LiFeF₄ (space group P-42₁m) was studied in PBE+U, where its density equals 3.36 g/cm³. Mn2NiAuSb2 (space group P3m1) was studied in r²SCAN, where its density equals 8.74 g/cm³, its energy above competing phases equals 139 meV/atom, its cohesive energy equals 3.44 eV/atom and its states at Fermi level equals 0.28 per eV per atom. GdIr₃ (space group Pm-3m) was studied in r²SCAN, where its density equals 18.35 g/cm³, its energy above competing phases equals 266 meV/atom, its cohesive energy equals 6.70 eV/atom and its states at Fermi level equals 0.97 per eV per atom. Within r²SCAN, ScNi₃B (space group Pm-3m) is found to have a density of 6.59 g/cm³, a cohesive energy of 5.24 eV/atom and a states at Fermi level of 0.73 per eV per atom. L21 Au₂CuAl was studied in r²SCAN, where its density equals 13.31 g/cm³, its energy above competing phases equals -19 meV/atom, its cohesive energy equals 3.84 eV/atom and its states at Fermi level equals 0.25 per eV per atom. WOsB₄ (space group Pmma) was studied in r²SCAN, where its density equals 12.56 g/cm³, its cohesive energy equals 7.17 eV/atom and its states at Fermi level equals 0.18 per eV per atom. WBe2C2 (space group P63/mmc) was studied in r²SCAN, where its density equals 9.26 g/cm³, its energy above competing phases equals 11 meV/atom, its cohesive energy equals 6.39 eV/atom and its states at Fermi level equals 0.06 per eV per atom. Measurements on ErCuS2 (orthorhombic ErCuS2 type, P212121) find a density of 6 g/cm³ (X-ray density). ErCuS₂ (space group P3m1) was studied in rev-vdW-DF2, where its density equals 6.20 g/cm³ and its energy above competing phases equals 6 meV/atom. EuIrSi3 (space group I4mm) was studied in GGA-PBE, where its density equals 8.00 g/cm³, its energy above competing phases equals -54 meV/atom, its cohesive energy equals 5.33 eV/atom and its states at Fermi level equals 0.52 per eV per atom. Be₂(CO₃)F₂ (space group Cmm2) was studied in r²SCAN, where its density equals 1.96 g/cm³, its energy above competing phases equals 12 meV/atom and its cohesive energy equals 5.78 eV/atom. NaCaRh₂In₂ (space group P2₁/m) was studied in r²SCAN, where its density equals 6.43 g/cm³, its energy above competing phases equals 91 meV/atom, its cohesive energy equals 3.53 eV/atom and its states at Fermi level equals 0.36 per eV per atom. Cs₂LiOsO₆ (space group Cm) was studied in r²SCAN, where its density equals 5.16 g/cm³ and its cohesive energy equals 4.23 eV/atom. Ba₂SrTeO₆ (space group C2/m) was studied in r²SCAN, where its density equals 6.12 g/cm³ and its cohesive energy equals 5.08 eV/atom. Li₁₀N₃Br (space group P-6m2) was studied in r²SCAN, where its density equals 1.76 g/cm³, its energy above competing phases equals -4 meV/atom and its cohesive energy equals 2.89 eV/atom. PaRh₃B (space group Pm-3m) was studied in r²SCAN, where its density equals 12.23 g/cm³, its cohesive energy equals 6.51 eV/atom and its states at Fermi level equals 1.168 per eV per atom. TlMoF₆ (space group C2/m) was studied in r2SCAN+U, where its density equals 5.18 g/cm³ and its energy above competing phases equals 5 meV/atom. fergusonite CeNbO₄ was studied in r²SCAN, where its density equals 6.03 g/cm³, its energy above competing phases equals -74 meV/atom and its cohesive energy equals 7.01 eV/atom. Re₂MnB₂ (space group P4/mbm) (treated as non-magnetic) was studied in r²SCAN, where its density equals 14.92 g/cm³, its cohesive energy equals 6.25 eV/atom and its states at Fermi level equals 0.751 per eV per atom. Within r²SCAN, LiTi₂Tc (space group P4/mmm) is found to have a density of 5.18 g/cm³, a cohesive energy of 4.40 eV/atom and a states at Fermi level of 0.876 per eV per atom. Within r²SCAN, Mg₃AsP (space group P3m1) is found to have a density of 2.93 g/cm³, an energy above competing phases of 38 meV/atom and a cohesive energy of 3.05 eV/atom. In experiments on Bi2Te3 (R-3m), the density is 7.65 g/cm³ (tellurobismuthite). rhombohedral Bi₂Te₃ (space group R-3m) was studied in vdW-DF-cx, where its density equals 7.77 g/cm³. Cs₂KAs (space group F-43m) was studied in r2SCAN+rVV10, where its density equals 4.12 g/cm³, its energy above competing phases equals 23 meV/atom and its cohesive energy equals 1.84 eV/atom. Within r²SCAN, DyRh₄In₃ (space group I4/mmm) is found to have a density of 11.13 g/cm³ and a states at Fermi level of 0.254 per eV per atom. Within r²SCAN, Sr₄MnO₅ (space group R-3m) is found to have a density of 5.13 g/cm³, an energy above competing phases of 98 meV/atom and a cohesive energy of 5.15 eV/atom. Within r2SCAN+rVV10, InTaS₃I (space group P2) (treated as non-magnetic) is found to have a density of 5.16 g/cm³, a cohesive energy of 4.45 eV/atom and a states at Fermi level of 0.307 per eV per atom. Within r2SCAN+rVV10, Cs₂Tl₃I₅Br₂ (space group Amm2) is found to have a density of 5.32 g/cm³, an energy above competing phases of 31 meV/atom and a cohesive energy of 2.60 eV/atom. Within r2SCAN+D4, P₄O₆F₆ (space group R3) is found to have a density of 1.69 g/cm³ and an energy above competing phases of 54 meV/atom. Within r2SCAN+rVV10, CaPb₄Te₅ (space group R-3m) is found to have a density of 7.36 g/cm³. CeB₂C₂ (space group Pbam) was studied in r²SCAN, where its density equals 5.56 g/cm³, its energy above competing phases equals 94 meV/atom, its cohesive energy equals 6.74 eV/atom and its states at Fermi level equals 0.45 per eV per atom. Within r²SCAN, ZrNiAl-type YPdAl is found to have a density of 6.19 g/cm³, an energy above competing phases of 16 meV/atom, a cohesive energy of 4.84 eV/atom and a states at Fermi level of 0.66 per eV per atom. Within r2SCAN+rVV10, Na₂BaPb (space group Fm-3m) is found to have a density of 5.23 g/cm³, an energy above competing phases of 12 meV/atom, a cohesive energy of 2.28 eV/atom and a states at Fermi level of 0.08 per eV per atom. Within GGA-PBE, CaIrSn₃ (space group I4mm) is found to have a density of 7.57 g/cm³, a cohesive energy of 4.13 eV/atom and a states at Fermi level of 0.36 per eV per atom.